With PBEsol ΔSCF on r2SCAN+rVV10 geometries, we obtain for a C atom (in a molecule with no bond to the surface; bonded to H, 2 C and Ru; one of 5 alike) of intact adsorbed (2,4-dimethylpentadienyl)(ethylcyclopentadienyl)ruthenium on amorphous Al2O3 with 7.2 OH groups/nm² (at a coverage of 0.90/nm²) (remark: its lab check passed, but had no case like this; one small patch, and a learned potential made the glass; the surface is metastable, as it has a lower form) a BE(C 1s) relative to E_vac of the surface prior to adsorption (single-line experimental calibration) of 289.70 eV.

With PBEsol on HSE06 geometries, we obtain for Nb on Hf's site next to Sc on Hf's site in monoclinic HfO2 (P21/c) (charge +1, spin 1/2, about C1 symmetry, nucleus: Hf with 7 O at 2.03 to 2.23 Å, 2.15 Å from the atom with the most spin) (remark: the isotropic part lacks core polarization) a ¹⁷⁷Hf Fermi contact hyperfine interaction of -12.6 MHz and a dipolar ¹⁷⁷Hf hyperfine coupling constant T (A∥ = a_iso + 2T) of -0.34 MHz.

Calculations on a Zn atom (with a share of the trapped electrons; neighbours O at 1.98, 2.04 and 2.09 Å; nearest metal Ga at 2.35 Å; 1.25 Å from the defect) at an O vacancy with one H 4.1 Å away (charge -1; as H on metal; the missing O was bonded to 2 Ga and 1 Zn; the metals nearest to the vacant site are Zn at 1.3 Å, Ga at 1.4 Å, Ga at 2.5 Å, Ga at 3.3 Å and Ga at 3.7 Å) in amorphous GaZnO_x (Ga/Zn = 2/1) with r2SCAN (remark: not checked against measurements; a learned potential made the glass; metals trap two of the electrons; includes a lasting rearrangement of the glass; without the cell's charged background, about 0.2 eV higher per unit of positive charge; with the core hole its sign may differ) yield an initial-state Zn 1s core-level shift (CLS) from the mean Zn binding energy in the defect-free film of -0.03 eV and an initial-state ΔBE(Zn 1s) vs. the same atom without the defect of 0.12 eV.

Calculations on the Σ3 (112)[1-10] symmetric tilt CSL boundary in CsCl-type RhAl with Rh substituted by Co (solute coverage of one atom per 0.87 nm²) with PBEsol (remark: not checked against measurements) yield a lowest segregation energy, referenced to a substitutional site in bulk RhAl (negative values favour segregation) of -0.01 eV.

Calculations on La on Zr's site in HfZrO4 (Pc) (net spin 2 μB at charge +1 and 1 μB at charge 0) with HSE06 (remark: the same atoms are lower as another defect; from an extrapolated curve; such values missed their lab check) yield a lattice relaxation energy in charge state +1, starting from the relaxed structure of charge state 0 of 1.04 eV and a Huang–Rhys factor S for relaxation in charge state +1 from the geometry of charge state 0 of 29.

Calculations on the complex formed by Hf replacing Ga and a Ga vacancy in beta-gallium oxide (q = -2, 4-fold coordinated Ga site, host Ga–O bond lengths 1.84–1.87 Å) with r2SCAN (remark: such values missed their lab check) yield a mean initial-state O 1s binding energy shift of 2 atoms at 2.0 Å from the defect centre, relative to the pristine crystal of -1.11 eV, a mean initial-state O 1s binding energy shift of 4 atoms at 2.1 Å from the defect centre, relative to the pristine crystal of -1.02 eV and a mean initial-state O 1s binding energy shift of 2 atoms at 3.8 Å from the defect centre, relative to the pristine crystal of -1.96 eV.

Calculations on the complex formed by Si replacing Al and a N vacancy in wurtzite aluminum nitride (spin magnetic moments of 0 and 1 μB in charge states 0 and -1, respectively) with HSE06 (remark: from an extrapolated curve; such barriers missed their lab check, and real ones can be far lower) yield a classical barrier for electron capture at charge state 0 (configuration-coordinate diagram) of 0.00 eV.

Calculations on the complex formed by Ge replacing Y and an O interstitial in cubic yttrium oxide (Ia-3) (charge 0, spin 1/2, on the Y site with 6 O at a mean 2.28 Å, about C1 symmetry, nucleus: Ge with 4 O at 1.75 to 1.81 Å, part of the defect, 3.83 Å from the atom with the most spin) with HSE06 (remark: this charge is never the stable one; the isotropic part lacks core polarization) yield an a_iso(⁷³Ge) of -14.8 MHz and a ⁷³Ge axial hyperfine parameter b (defined by A∥ = a + 2b) of -1.31 MHz.

Calculations on the product complex for the gas-phase abstraction reaction RhH(PF3)4 + CH3 → Rh(PF3)4 + CH4 (doublet state) with PBE0-D3(BJ)//ωB97X-D3(BJ) (remark: not checked against measurements) yield an enthalpy at 298 K with respect to the infinitely separated reactants of -124.6 kJ mol⁻¹.

Calculations on Si2H6* dissociation to SiH3SiH2* + H* on F/Ru(0001) with 11.8 F atoms/nm² (1.02 nm² surface supercell) with r2SCAN+rVV10//rev-vdW-DF2 (remark: the same calculation in rev-vdW-DF2 missed its lab check on clean surfaces' barriers; it may split as it lands; the barrier may be too high, as the path starts above the reactants' lowest state; an earlier saddle may be higher) yield an energy barrier for the surface reaction from the adsorbed initial state of 0.33 eV.

Calculations on the gas-phase protolysis In(CH3)2(NH2) + NH3 → In(CH3)(NH2)2 + CH4 with ωB97M-V//ωB97X-D3(BJ) (remark: this method missed its lab check on activation energies) yield an enthalpy of activation at 298 K (singlet pathway, from separated reactants) of 90.9 kJ mol⁻¹.

Calculations on Co on La's site in hexagonal La2O3 (P-3m1) (net spin 4 μB at charge 0 and 3 μB at charge -1) with HSE06 (remark: such barriers missed their lab check, and real ones can be far lower) yield a classical barrier for electron capture at charge state 0 (configuration-coordinate diagram) of 0.79 eV and an E_b (Marcus), electron capture, q = 0 of 0.68 eV.

Calculations on the recoil ejection of N from the surface of initially bare Mo(110), then modified (added N: 7.2 per nm²) (kick along the outward normal to the N atom, which has 3 N-Mo bonds to the surface and is outermost, 0.84 nm² cell at 0 K) with r2SCAN yield a mean length of its N–Mo bonds with the surface prior to the kick of 1.99 Å, a Bader charge on the kicked N atom before the kick of -1.07 e and an avg. Bader charge (bonded Mo neighbors, pre-kick) of 0.51 e.

Calculations on the transition-state structure for B diffusing into CoAl(110) (Al/Co termination) (1.5 B/nm², most stable subsurface site at depth ≤ 2.15 Å ↔ most stable site at depth 2.15–4.3 Å) with rev-vdW-DF2 yield a maximum host-atom displacement Δr_max of 0.57 Å and a host-lattice strain energy of 2.40 eV.

Calculations on Pt diffusion via vacancies in tetragonal niobium nitride (Nb4N3) (I4/mmm) (substitutional on the Nb site, paired with a Nb vacancy, chemical potentials limited by the elemental phases or spontaneous vacancy formation, competing compounds neglected) with r2SCAN (remark: this method missed its lab check; diffusion in real samples may be far faster) yield a Q with thermal equilibrium vacancies (Nb-rich limit) of 4.84 eV and a Q with thermal equilibrium vacancies (N-rich limit) of 3.21 eV.

With optB86b-vdW on r2SCAN geometries, we obtain for Hf replacing Si in orthorhombic titanium monosilicide (Pnma) (rich limits from the elemental reference phases or the onset of spontaneous vacancy formation, neglecting secondary compound phases) (remark: not checked against measurements) a solution energy of Hf under Ti-rich conditions, relative to bulk Hf of 2.11 eV and a solution energy of Hf under Si-rich conditions, relative to bulk Hf of 3.65 eV.

Calculations on the complex formed by F replacing O and Sc replacing Mg in rock-salt magnesium oxide (charge 0, spin 1, about Cs symmetry, nucleus: O with 6 Mg at 2.06 to 2.14 Å, 3.62 Å from the atom with the most spin) with HSE06 (remark: the ground state is unsure) yield a smallest-magnitude principal value of the ¹⁷O hyperfine tensor of -47.2 MHz, an intermediate-magnitude principal value of the ¹⁷O hyperfine tensor of -47.4 MHz, a ¹⁷O HFC principal value A_ii (greatest in magnitude) of -56.3 MHz and a core-polarization contribution to the ¹⁷O isotropic hyperfine coupling constant of 1.39 MHz.

Calculations on the reaction Rh(C2H4)2(Cp)* → Rh(C2H4)2* + (Cp)* on Rh(111) precovered with 10.2 O per nm² (1.57 nm² cell) with rev-vdW-DF2 (remark: this method missed its lab check on clean surfaces' barriers; the barrier may be too high, as the path starts above the reactants' lowest state; the clean surface's value is doubtful; DFT didn't follow the whole path; it binds differently on the clean surface) yield a transition-state energy relative to that on the clean surface, both referenced to the gas phase of 1.18 eV.

Calculations on GaN (P63mc) with Ti on 6.25% of the Ga sites (2.7×10²¹ cm⁻³) (periodic array of neutral dopants, at the undoped r2SCAN lattice, site symmetry m, no spin-orbit coupling) with HSE06 on r2SCAN geometries (remark: not checked against measurements; another form is close in energy, and other methods may prefer it) yield a total magnetization per dopant atom of 1 μ_B, a μ(Ti) of 0.85 μ_B and a local magnetic moment on the neighbors of Ti of -0.03 μ_B.

Calculations on Si3Ge:Tl (P-4m2, 12.5% of Ge sites, [Tl] = 1.5×10²¹ cm⁻³) (ordered alloy supercell, periodic charge-neutral doping, pristine r2SCAN lattice constants, SOC not included) with r2SCAN (remark: not checked against measurements; the mass is rough, as the band is strongly mixed) yield a zone-folding-corrected Fermi velocity ratio v_F(doped)/v_F(undoped band) of 0.99.

Calculations on V_O in amorphous In-Zn-O (In:Zn = 5:1 at. ratio) (S3 (174-atom structural model)) with r2SCAN + transition-state theory (remark: a learned potential made the glass; not checked against measurements; corrected for the glass's own relaxation) yield a log10 of the diffusion pre-exponential factor D_0 in cm²/s, charge state +2, 100 to 400 °C of -0.8.

Calculations on orthorhombic antipolar HfO2 (space group No. 61, Pbca) containing strontium on 3.12% and molybdenum on 3.12% of its cation sites (stress-free, Hf30SrMoO64 SQS supercell, one configuration) with LDA (remark: not checked against measurements) yield a shortest axis of the pseudocubic unit cell of 4.961 Å, an intermediate axis length of the pseudocubic unit cell of 5.014 Å and a longest edge of the pseudocubic cell of 5.183 Å.

With PBE0-D3(BJ)/SMD//B3LYP-D4, we obtain for In–O bond cleavage in In(OH)2(H2O)-OIn(OH)2(H2O) (a cluster model of In2O3) by NH3 in aqueous solution (microsolvated by 3 additional H2O, etchant at 1 M, associative route (new group binds the metal first), not the lowest identified) (remark: this method missed its lab check; the metal has fewer neighbors than in many solids, so may react far more easily than its film; the metal may hold too few waters; ωB97M-V's barriers on metals are below measured ones; forms with a further bridge, which can be much lower, were left out) a Gibbs free energy barrier at 25 °C (largest rise from the reactants or any preceding minimum) of 42.0 kJ mol⁻¹.

Calculations on a Cl atom (bonded to 3 Ta of the surface; one of 2 alike) of the adsorbed product of the step WCl4* → WCl3* + Cl* (earlier: WCl5 dissociates at its bond to Cl) on clean (110) surface of tantalum (at a coverage of 0.81/nm²) with r2SCAN ΔSCF on r2SCAN+rVV10 geometries (remark: not checked against measurements; the product may have lower forms) yield a ΔBE(Cl 2p3/2) vs. Cl bonded to H in HCl(g) (adsorbate-free surface work function Φ added) of -2.80 eV, a Cl 2p3/2 BE shift, initial-state part (adsorbate-free surface WF added, reference: Cl bonded to H in gas-phase HCl) of 1.43 eV and a Cl 2p3/2 BE shift due to final-state effects, referenced to Cl bound to H in HCl vapor (WF of the adsorbate-free surface added to the BE) of -4.23 eV.